r2SCAN ΔSCF on r2SCAN+rVV10 geometries gives an F atom (in F4P; bonded to P; F-P 1.55 Å; one of 2 alike) of reacted PF5 (split into F4HOP (with OH from the slab, with no bond to the surface) and F (on Si)) on α-cristobalite SiO2(101) with 4.9 single silanols per nm² (coverage 0.61 per nm²) (remark: its lab check passed, but had no case like this; other products may be lower) a F 1s binding energy (referenced to the vacuum level of the adsorbate-free surface, calibrated to one measured line) of 693.67 eV.
PBEsol ΔSCF on r2SCAN+rVV10 geometries gives a surface F atom (bonded to Al; accepting an H bond from S; 0.3 Å above the adsorbate-free surface's top heavy atom) beside intact adsorbed H2S on amorphous Al2O3 with a surface fluorine density of 7.2 nm⁻² (coverage 0.90 per nm²) (remark: its lab check passed, but had no case like this; one small patch, and a learned potential made the glass; the surface is metastable, as it has a lower form; a bond of the surface opens) a F 1s binding energy (referenced to the vacuum level of the adsorbate-free surface, calibrated to one measured line) of 691.34 eV.